DFT results

Task: estimate the vdW-DF3-opt2 result for RhIr₂ [I4/mmm, tetragonal].
Answer: density of electronic states g(E) within roughly 0.2 eV on either side of the Fermi level 1.023 states/eV per atom and average electron speed at the Fermi level 6.099 10⁵ m/s

Task: estimate the HSE06 result for the (001) facet of AgBa₄Ge [C2/c, monoclinic] (12.3 Å thick layer).
Answer: density of electronic states g(E) within roughly 0.2 eV on either side of the Fermi level 0.827 states/eV per atom

Task: estimate the r²SCAN result for the (001) surface of FeGeO3 clinopyroxene [C2/c] (7.5 Å film) (remark: doubtful: the run may have ended in a false, metastable or unconverged electronic or spin state).
Answer: density of electronic states g(E) within roughly 0.2 eV on either side of the Fermi level 0.209 states/eV per atom and spin polarization near EF -90.60 %

Task: estimate the HSE06 result for a (0001) thin film of Au₄Nb (≈12-Å-thick layer, film plane {111} in the underlying cubic frame, outermost Au exchanged for Hg).
Answer: density of electronic states g(E) within roughly 0.2 eV on either side of the Fermi level 0.416 states/eV per atom

Q: What does r2SCAN+rVV10 give for Ni₂RhRu [I4̄m2, tetragonal]?
A: The density of electronic states g(E) within roughly 0.2 eV on either side of the Fermi level is 1.002 states/eV per atom and the average electron speed at the Fermi level is 3.571 10⁵ m/s.

Q: What does vdW-DF3-opt1 give for the (100) facet of RhTi₂Si₂ [P4/mbm, tetragonal] (9.1 Å thick layer)?
A: The density of electronic states g(E) within roughly 0.2 eV on either side of the Fermi level is 0.610 states/eV per atom.

Q: What does r²SCAN give for the (100) facet of Cu₄Pt₅ [I4/mmm, tetragonal] (4.0 Å thick layer)?
A: The density of electronic states g(E) within roughly 0.2 eV on either side of the Fermi level is 1.440 states/eV per atom.

Q: What does mBEEF give for AgAl3 [P4/nmm]?
A: The density of electronic states g(E) within roughly 0.2 eV on either side of the Fermi level is 0.339 states/eV per atom.

Q: What does HSE06 give for a (001) thin film of AlAgZr (thickness: approx. 11 Å, indexing: ordered cell)?
A: The density of electronic states g(E) within roughly 0.2 eV on either side of the Fermi level is 0.440 states/eV per atom.

Q: What does HISS give for a (110) thin film of AgAuCaSr (thickness: approx. 8 Å)?
A: The density of electronic states g(E) within roughly 0.2 eV on either side of the Fermi level is 0.571 states/eV per atom.

Task: estimate the r²SCAN result for HfZr3Au2 [P4mm].
Answer: density of electronic states g(E) within roughly 0.2 eV on either side of the Fermi level 0.403 states/eV per atom

Q: What does HSE03 give for the (100) surface of Zr4TiIn3 [I4/mmm] (10.8 Å film)?
A: The density of electronic states g(E) within roughly 0.2 eV on either side of the Fermi level is 0.795 states/eV per atom.